DFT results

Crystal	Symmetry	System	Method	Remark	Result
neutral loss of Cl from rearranged gaseous SeO2Cl⁺ yielding the fragment ion SeO2⁺	-	-	ωB97M-V//ωB97X-D3(BJ)	not checked against measurements	0 K dissociation energy 2.60 eV
RuSb	#62	(010) top surface, current in that plane and perpendicular to [100], single crystal with fully diffuse surfaces	r²SCAN + a Boltzmann size-effect model	not checked against measurements; its bulk resistivity comes from a calculation that missed its lab check	resistivity at 295 K for a film thickness of 5 nm 85.4 μΩ-cm; resistivity at 295 K for a film thickness of 10 nm 78.6 μΩ-cm; resistivity at 295 K for a film thickness of 20 nm 75.0 μΩ-cm
the gas-phase reaction TeMe(SH) → TeMe + SH	-	-	PBE0-D3(BJ)	not checked against measurements; spin-orbit coupling is treated only roughly	DH_298 (bond dissociation enthalpy) 223.0 kJ mol⁻¹; entropy of reaction at 298 K and 1 bar 130 J/(mol K)
dissociative electron attachment to gas-phase C2F5CH2OH yielding H⁻ and CF3CF2CH2O	-	parent molecule: 2,2,3,3,3-pentafluoro-1-propanol	r²SCAN-D4//ωB97X-D3(BJ)	not checked against measurements	0 K thermochemical threshold energy 3.59 eV
bare RuAl(110)	-	O atom (in OH; bonded to H, and to Al and 2 Ru of the surface; one of 2 alike) of reacted H2O2 (split into 2 × OH (on Al and Ru)), coverage 1.00 per nm²	PBEsol ΔSCF on r²SCAN+rVV10 geometries	not checked against measurements; other products may be lower	O 1s CLS (ref. O bonded to H and O in gaseous H2O2, work function of the adsorbate-free surface added) -3.80 eV
missing O atom near the interface of amorphous Al2O3 with amorphous InGaZnO4	-	4.3 Å into the amorphous Al2O3 from interface 1, at a site bonded to 4 Al	TASK	one site in one model; one charge is only metastable; includes a wider rearrangement of the stack; a lower structure may be missing; the same calculation in HSE06 missed its lab check	trap energy ET − EV for the +2/+1 transition, with respect to the a-InGaZnO4 valence band 3.46 eV; trap energy ET − EV for the +2/0 transition, with respect to the a-InGaZnO4 valence band 3.42 eV
gaseous Rh(CO)(CNMe)	-	name: carbonyl(methyl isocyanide)rhodium	B2GP-PLYP-D3(BJ)//ωB97X-D3(BJ)	not checked against measurements; a ground state's spin is unsure	AIE 7.00 eV
L12 Pt3Ag	-	r2SCAN structure	HSE06	-	ballistic conductance per unit area across the (001) plane 1.03 ×10¹⁵ S/m²; ballistic conductance per unit area across the (110) plane 1.03 ×10¹⁵ S/m²; ballistic conductance per unit area across the (111) plane 1.01 ×10¹⁵ S/m²